When the Ga₂S₃ analogue of monolayer α-In₂Se₃ (at -1% biaxial strain, relaxed from a polar start, fourfold metal below and sixfold above) is calculated with r2SCAN+rVV10 (remark: not checked against measurements), the shortest Ga-S distance (Ga with 4 neighbors) is 2.19 Å, the longest Ga-S distance (Ga with 4 neighbors) is 2.31 Å, the shortest Ga-S distance (Ga with 6 neighbors) is 2.35 Å and the longest Ga-S distance (Ga with 6 neighbors) is 2.57 Å.